DFT results

| Formula | System | Method | Remark | Segregation energy from its most stable site in bulk Ir (negative if bound) [eV] |
|---|---|---|---|---|
| Th diffusion along the coincidence interface of Ir(111) with Ta-terminated WC-type TaN(0001) | matched at 16:13 surface cells, rotated by 13.9°, TaN strained by 2.7% and 2.7% | RPBE | the same calculation in r2SCAN missed its lab check; an idealized interface | -0.63 |
| H diffusion along the coincidence interface of Ir(111) with O-terminated α-quartz SiO₂(0001) | matched at 13:4 surface cells, rotated by 13.9°, SiO2 strained by -0.4% and -0.4% | DFT-r2SCAN | this method missed its lab check; an idealized interface | -2.37 |
| O_i at the asymmetric Σ27 GB of fcc Ir, (1 4̄ 1)/(1̄1 4̄ 5), θ = 35.4° | site ranked 64 of 123 from the most stable by a learned potential, 1.06 solute atoms per nm² | DFT-PBEsol | not checked against measurements | -0.57 |
| migration of zinc in the plane of the coincidence interface between Ir(111) and the Ti-terminated (111) face of TiN | matched at 16:13 surface cells, rotated by 13.9°, TiN strained by 0.8% and 0.8% | DFT-r2SCAN | this method missed its lab check; an idealized interface; metastable, as the host can rebuild around the defect | -0.20 |